First-principles data

Cd3SeTe2(0 1 0) surface (Imm2), 20.6 Å slab by PBEsol (remark: doubtful: it includes the strain energy of another functional's geometry) -> specific surface energy 0.27 J/m^2
cerium tritelluride (Cmcm), two-dimensional (2D) nanosheet, 2-layer by PBE+D3(BJ) -> mean nearest-neighbour distance 3.153 Å, thickness t measured between outermost atomic centres 21.59 Å, mean interlayer distance 12.53 Å
As5Ga4In2Sb (Cm) by MACE-MPA-0 (machine-learned potential) -> formation energy -0.26 eV/atom
ordered Sn0.5Ge0.5Sb(1 1 0) surface (I-42d), 5.7 Å slab by LDA (remark: doubtful) -> average DOS within approximately ±0.2 eV of the Fermi level 0.248 states/eV per atom
IrPtCu2Al8 (C222), Sn substituting for Al (next to 11 Al, 2 Cu and 2 Ir), 1 in 24 by PBE -> average DOS within approximately ±0.4 eV of the Fermi level 0.398 states/eV per atom
ordered Mg0.75Cd0.25F2 (P2/m), neutral F vacancy (site 3 of 4), 24-atom host supercell by mBJ (remark: doubtful) -> total spin magnetic moment of the cell 1 μ_B, max. atomic spin moment ms 0.136 μ_B
AsSbSe3 (Pnma), Mg substituting for Sb, 1 in 8 by rVV10 -> unit-cell parameter a 13.06 Å, b-axis lattice constant 3.921 Å, lattice constant c 10.58 Å, mean dopant-site bond length (CN = 5) 2.745 Å, relative change in volume per atom -0.964 %
hcp gold(0001) surface (P6_3/mmc), 9.6 Å slab by LDA (remark: doubtful: it includes the strain energy of another functional's geometry) -> specific surface energy 1.17 J/m^2 [experiment: Au (Fm-3m): mean surface energy 1.4 J/m² (solid-vapor)]
MgZnO2 (R-3m), (11-20) surface, 4.5 Å film by PBE+D3 -> electron affinity 4.47 eV
AlB2-type MgB2 (P6/mmm), Ga substituting for Mg, 1 in 8 by PBE -> unit-cell parameter a 3.074 Å, lattice constant c 3.493 Å, mean dopant-site bond length (CN = 12) 2.487 Å, relative change in volume per atom -0.673 %
CGeSi2(1 0 0) surface (Pmn2_1), 9.7 Å slab by PBEsol -> mean nearest-neighbour distance 2.001 Å, height difference between the highest and lowest nuclei in the film 9.719 Å, minimum interatomic distance 1.789 Å
Ge6PbSi4Sn (Pm) by r2SCAN -> average volume per atom 23.9 Å³/atom
Ge2PdPt(1 0 0) surface (Pmn2_1), 3.7 Å slab by PBE -> specific surface energy 0.75 J/m^2
ordered Ba0.5Sr0.5O(11-20) surface (R-3m), 3.8 Å slab by vdW-DF-cx (remark: doubtful: it includes the strain energy of another functional's geometry) -> specific surface energy 0.93 J/m^2
SnSi3 (R3m), (11-20) surface, 6.1 Å film, hydrogen-capped by PBE -> electron affinity 3.38 eV
ordered Mg0.5Zn0.5Se (R-3m), neutral Zn vacancy, vs. pure elements, 28 atoms/cell by r2SCAN -> E_f 2.54 eV